SSc<sub>4</sub>SeTe<sub>4</sub>, nanosheet | MACE-MPA-0 (machine-learned potential) (remark: doubtful: the cell and its end members may not have kept one structure) | ΔE<sub>mix</sub> vs. isostructural 2D Sc<sub>4</sub>SeTe<sub>5</sub> and 2D Sc<sub>4</sub>SeS<sub>5</sub> 14.21 meV per atom